[HSE06, on the structure from r²SCAN] CaVO2 [R-3m]: ε_∞ = 4.56
[r²SCAN+rVV10] Ga2SeSi [I-42d, #122]: volume = 22.9 A^3/atom
[DFT-r2SCAN] As2RhSr [Cmcm, #63]: volume = 21.3 A^3/atom
[r²SCAN+U] CdMnSnO4 [Imma]: B_0 = 141 GPa
[DFT-r2SCAN] F6NiZn [R-3, #148]: maximum zone-center phonon frequency without the nonanalytic correction = 626 1/cm, fraction of the total IR intensity in the strongest line = 49 %, band strength A of the most intense infrared absorption = 955 km/mol per formula unit, total IR intensity per unit volume = 22.26 km/mol per Å³, frequency ω of the phonon with the highest infrared intensity = 624 1/cm
[Boltzmann equation in PET-OMat, on a structure that the potential relaxed and DFT didn't] β-O4TeV [P21/c, #14], temperature: 300 (remark: without scattering by spins): lattice contribution to the thermal conductivity along b at 300 K (Boltzmann transport, ML interatomic potential) = 2.44 W m⁻¹ K⁻¹, κ_ph ∥ c (300 K, BTE, ML potential) = 3.66 W m⁻¹ K⁻¹
[TASK] Ag2Nb4O11 [Cc, #9]: calculated E_g^dir − E_g (TASK) = 0.02 eV
[r²SCAN+rVV10] Na2O13Ti6 [C2/m, #12]: crystal density = 3.54 g/cm3, energy relative to competing phases = 9 meV atom⁻¹, crystal binding energy relative to isolated atoms = 6.47 eV per atom